* antifluorite dicalcium germanide: r²SCAN a 7.172 Å
* CdZnS2 (P3m1), Ag substituting for Cd, 1 in 9: GGA-PBEsol a 3.915 Å, lattice parameter c 6.550 Å, mean distance between the dopant and its 4 nearest neighbours 2.451 Å, volumetric strain based on volume per atom -0.820 %
* 4H-tin disulfide: r2SCAN+D3(BJ) a 3.659 Å, lattice parameter c 11.90 Å, D_calc 4.403 g/cm3, average nearest-neighbor distance 2.569 Å, average interlayer distance d 5.948 Å; vs observed: a = 3.65, c = 11.8 Å (berndtite-4H); SnS2 (hexagonal, P-3m1): density = 4.5 g/cm³
* rhombohedral HgZnSeTe (#160): GGA-PBE a 4.369 Å, lattice parameter c 21.70 Å, D_calc 6.561 g/cm3, average nearest-neighbor distance 2.641 Å, min. internuclear distance 2.611 Å